{"formula": "HfFeB2", "sg": "Pnma", "xc": "r2SCAN meta-GGA", "calculated density [g/cm^3]": 10.37, "decomposition energy (negative if stable) [meV per atom]": 161, "cohesion energy [eV atom⁻¹]": 6.49, "DOS at the Fermi level [per eV per atom]": 0.17}
{"formula": "FeRuSi2", "sg": "P2_1", "xc": "r2SCAN meta-GGA", "calculated density [g/cm^3]": 7.21, "decomposition energy (negative if stable) [meV per atom]": 28, "cohesion energy [eV atom⁻¹]": 5.53, "DOS at the Fermi level [per eV per atom]": 0.38}
{"formula": "Ir2Sb3O6", "sg": "P2_1/c", "case": "no spin", "xc": "r2SCAN+rVV10", "calculated density [g/cm^3]": 9.58, "cohesion energy [eV atom⁻¹]": 4.62, "DOS at the Fermi level [per eV per atom]": 0.112}
{"formula": "Cu3ScO3", "sg": "P2/c", "xc": "r2SCAN meta-GGA", "calculated density [g/cm^3]": 5.45, "decomposition energy (negative if stable) [meV per atom]": 86, "cohesion energy [eV atom⁻¹]": 5.08}
{"formula": "CoAlO3", "sg": "P6_3/mmc", "xc": "r2SCAN meta-GGA", "calculated density [g/cm^3]": 4.97, "cohesion energy [eV atom⁻¹]": 5.59}
{"formula": "CuMgAlTe3", "sg": "P3m1", "xc": "r2SCAN+rVV10", "calculated density [g/cm^3]": 5.08, "decomposition energy (negative if stable) [meV per atom]": 86, "cohesion energy [eV atom⁻¹]": 3.39}
{"formula": "CoRuWTe6", "sg": "C2/m", "xc": "r2SCAN+rVV10", "calculated density [g/cm^3]": 8.16, "decomposition energy (negative if stable) [meV per atom]": 99, "cohesion energy [eV atom⁻¹]": 4.04, "DOS at the Fermi level [per eV per atom]": 0.35}
{"formula": "Lu4FeVO10", "sg": "P1", "xc": "r2SCAN+U", "calculated density [g/cm^3]": 8.33}
{"formula": "Ag4TeO5", "sg": "I4/m", "xc": "r2SCAN meta-GGA", "calculated density [g/cm^3]": 7.72, "decomposition energy (negative if stable) [meV per atom]": 18, "cohesion energy [eV atom⁻¹]": 3.33}
{"formula": "Sc2Ir5AlB2", "sg": "Pmmm", "xc": "r2SCAN meta-GGA", "calculated density [g/cm^3]": 13.20, "decomposition energy (negative if stable) [meV per atom]": 302, "cohesion energy [eV atom⁻¹]": 6.67, "DOS at the Fermi level [per eV per atom]": 0.37}
{"formula": "ScFeRh2Al2", "sg": "P4/mmm", "xc": "r2SCAN meta-GGA", "calculated density [g/cm^3]": 7.06, "decomposition energy (negative if stable) [meV per atom]": 115, "cohesion energy [eV atom⁻¹]": 5.24, "DOS at the Fermi level [per eV per atom]": 0.32}
{"formula": "Pb2Ni3O9", "sg": "I23", "xc": "r2SCAN meta-GGA", "calculated density [g/cm^3]": 7.51, "decomposition energy (negative if stable) [meV per atom]": 95, "cohesion energy [eV atom⁻¹]": 4.12, "DOS at the Fermi level [per eV per atom]": 0.45}
{"formula": "SrGa2GeN4", "sg": "Pc", "xc": "r2SCAN meta-GGA", "calculated density [g/cm^3]": 5.65, "decomposition energy (negative if stable) [meV per atom]": 68, "cohesion energy [eV atom⁻¹]": 4.44}
{"formula": "YAu3O3", "sg": "P21/m", "xc": "r2SCAN meta-GGA", "calculated density [g/cm^3]": 11.67, "decomposition energy (negative if stable) [meV per atom]": 84, "cohesion energy [eV atom⁻¹]": 4.68, "DOS at the Fermi level [per eV per atom]": 0.11}
{"formula": "ZrTi2Nb", "sg": "P2_1/m", "xc": "r2SCAN meta-GGA", "calculated density [g/cm^3]": 6.05, "decomposition energy (negative if stable) [meV per atom]": 30, "cohesion energy [eV atom⁻¹]": 5.34, "DOS at the Fermi level [per eV per atom]": 0.99}
{"formula": "Mo4Te3", "sg": "Pmm2", "xc": "r2SCAN+rVV10", "calculated density [g/cm^3]": 8.19, "decomposition energy (negative if stable) [meV per atom]": 133, "cohesion energy [eV atom⁻¹]": 4.59, "DOS at the Fermi level [per eV per atom]": 0.29}
{"formula": "BaNi2TiO6", "sg": "C2/m", "xc": "r2SCAN+U", "calculated density [g/cm^3]": 5.39, "decomposition energy (negative if stable) [meV per atom]": 98, "DOS at the Fermi level [per eV per atom]": 0.05}
{"formula": "CaCl2F8", "sg": "C2/m", "xc": "r2SCAN meta-GGA", "calculated density [g/cm^3]": 2.52, "decomposition energy (negative if stable) [meV per atom]": 72, "cohesion energy [eV atom⁻¹]": 2.64}
{"formula": "Sn3GeTe4", "sg": "Cm", "xc": "r2SCAN+rVV10", "calculated density [g/cm^3]": 6.34, "decomposition energy (negative if stable) [meV per atom]": 18, "cohesion energy [eV atom⁻¹]": 3.27}
{"formula": "Cu4ZnO3", "sg": "Pmmm", "xc": "r2SCAN meta-GGA", "calculated density [g/cm^3]": 6.81, "decomposition energy (negative if stable) [meV per atom]": 48, "cohesion energy [eV atom⁻¹]": 3.94, "DOS at the Fermi level [per eV per atom]": 0.11}
{"formula": "Ba3BiSnO4", "sg": "P4/nmm", "xc": "r2SCAN meta-GGA", "calculated density [g/cm^3]": 6.87, "cohesion energy [eV atom⁻¹]": 4.64, "DOS at the Fermi level [per eV per atom]": 0.229}
{"formula": "Cu3(BO3)2 (tricopper diborate)", "sg": "P2_1/c", "xc": "r2SCAN+U", "calculated density [g/cm^3]": 4.94}
{"formula": "MgTa2O5", "sg": "C2", "xc": "r2SCAN meta-GGA", "calculated density [g/cm^3]": 8.61, "decomposition energy (negative if stable) [meV per atom]": 14, "cohesion energy [eV atom⁻¹]": 6.94}
{"formula": "Ti2VMoTe5", "sg": "P2_1/m", "xc": "r2SCAN+rVV10", "calculated density [g/cm^3]": 6.80, "decomposition energy (negative if stable) [meV per atom]": 123, "cohesion energy [eV atom⁻¹]": 4.27, "DOS at the Fermi level [per eV per atom]": 0.23}